{"formula": "K₂ScSbTe₄", "sg": "P2/m", "case": "neutral missing antimony atom, cell size N_atoms = 32", "xc": "TASK", "theoretical maximum bandgap in the neighbourhood of the Fermi energy [eV]": 1.920}
{"formula": "Zr₂VAl₃", "sg": "R3̄m", "case": "aluminum-site germanium, substituted fraction x = 1/12", "xc": "GGA-PBEsol", "ΔE_sub [eV]": -0.44}
{"formula": "H2MoO3Cl2", "sg": "Pmn21", "case": "W substituting for Mo, 1 in 4", "xc": "HSE", "theoretical maximum bandgap in the neighbourhood of the Fermi energy [eV]": 3.298, "theoretical gap between the highest occupied and lowest unoccupied levels [eV]": 3.298}
{"formula": "MgLa2Ni4Ge3", "sg": "P-4m2", "case": "neutral Ge interstitial, 30-atom cell, from the pure elements", "xc": "GGA-PBEsol", "remark": "doubtful: a label or description may not fit the structure that was computed", "defect formation energy [eV]": 0.96}
{"formula": "YPd3Au4", "sg": "I4/mmm", "case": "(100) surface, 8.1 Å film", "xc": "MACE-MPA-0 (machine-learned potential)", "surface energy γ [J/m2]": 1.08}
{"formula": "V₂MoCo", "sg": "Fm3̄m", "case": "neutral antisite vanadium on the cobalt sublattice, 32-atom supercell, elemental reference states", "xc": "MACE-MPA-0 (machine-learned potential)", "defect formation energy [eV]": -0.14}
{"formula": "BaC₂ (barium dicarbide)", "sg": "C2/c", "case": "(010) surface plane, 9.4 Å thin film", "xc": "HSE", "theoretical direct gap Eg,dir [eV]": 3.203}
{"formula": "ZrPdIn₅", "sg": "P4/mmm", "case": "neutral interstitial indium, 28-atom supercell, elemental reference states", "xc": "LDA", "remark": "doubtful: it includes the strain energy of another functional's geometry", "defect formation energy [eV]": 1.40}
{"formula": "PtPd3In4", "sg": "R3", "case": "Co substituting for Pd, 1 in 12", "xc": "GGA-PBEsol", "spin polarization ratio near the Fermi energy [%]": -16.06, "total spin magnetic moment of the cell [μB]": 1.159, "largest local spin magnetic moment μ_spin [μB]": 0.988}
{"formula": "CaSnF6", "sg": "Fm-3m", "case": "(001) surface, 4.2 Å film", "xc": "LDA", "ionization energy [eV]": 9.22}
{"formula": "WCrMn₄", "sg": "F4̄3m", "case": "tungsten-site molybdenum, substituted fraction x = 1/4", "xc": "GGA-PBEsol", "length of lattice vector a [Å]": 6.504, "mean distance between the dopant and its 16 nearest neighbours [Å]": 2.726, "ΔV/V (per-atom volumes) [%]": -0.050}
{"formula": "PtS2", "case": "Fe substituting for Pt in a sheet, 25% Fe", "xc": "GGA-PBEsol", "remark": "doubtful", "workfunction [eV]": 5.86}
{"formula": "CaLaAgTe₃", "sg": "P2₁/m", "xc": "PET-OMat-S+D3(BJ) (machine-learned potential)", "Voigt–Reuss–Hill shear modulus [GPa]": 23.58, "Hill Young's modulus EH [GPa]": 59.47, "Poisson's ratio νH in the Hill approximation": 0.261, "aggregate compressional wave velocity VP [km/s]": 3.441, "polycrystalline shear wave velocity [km/s]": 1.956, "ΘD (elastic) [K]": 208.2}
{"formula": "ordered Ge₀.₆₂₅Si₀.₃₇₅", "sg": "P4̄m2", "case": "germanium-site antimony (site 3 of 3), substituted fraction x = 1/20", "xc": "HSE", "remark": "doubtful: the k-mesh, or the interpolation on it, may be too coarse", "theoretical maximum bandgap in the neighbourhood of the Fermi energy [eV]": 0.913}
{"formula": "TiTaZnC", "sg": "R3m", "case": "(11-20) surface, 4.6 Å film", "xc": "HISS+SOC", "workfunction [eV]": 3.60}
{"formula": "CaTiO₃ (calcium titanium trioxide)", "sg": "R3̄", "case": "(101̄1) surface plane, 8.7 Å thin film", "measured": "bulk CaTiO3 (orthorhombic perovskite, Pnma): smallest direct gap 3.5 eV (Gamma-Gamma, approximate)", "xc": "HSE", "theoretical direct gap Eg,dir [eV]": 4.936}
{"formula": "ordered CsCl₀.₇₅Br₀.₂₅", "sg": "Cmmm", "case": "chlorine-site selenium (site 2 of 2), substituted fraction x = 1/12", "xc": "HSE", "ΔE_sub [eV]": 3.07}
{"formula": "Zr₆MnPb₂", "sg": "P6̄2m", "xc": "HSE", "mean atomic volume [Å³/atom]": 22.0}
{"formula": "Co3Zn2Ge2", "sg": "R-3m", "xc": "MACE-MPA-0 (machine-learned potential)", "softest optical mode frequency at q = 0 (negative if unstable) [1/cm]": 95.90}
{"formula": "WCl₂Br₂", "sg": "Immm", "xc": "r2SCAN+rVV10", "length of lattice vector a [Å]": 6.705, "b-axis length [Å]": 7.985, "unit-cell edge length c [Å]": 9.400}
{"formula": "In3Ga2As2Sb3", "sg": "F222", "case": "Cd substituting for In (next to 4 As), 1 in 9", "xc": "r²SCAN", "ΔE_sub [eV]": 0.75}
{"formula": "CsCaMnCl6", "sg": "C2", "xc": "evGW@r2SCAN", "theoretical gap between the highest occupied and lowest unoccupied levels [eV]": 4.468}
{"formula": "Au₂Ag₃ (001) surface", "sg": "C2/m", "case": "13.6 Å thin film", "xc": "GGA-PBEsol", "surface energy γ [J/m2]": 1.22}
{"formula": "Au₁₄CuGe", "sg": "Amm2", "case": "neutral antisite copper on the gold sublattice (site 2 of 7), cell size N_atoms = 32", "xc": "OFR2", "density of states within about 0.4 eV of the Fermi energy [states/eV per atom]": 0.327}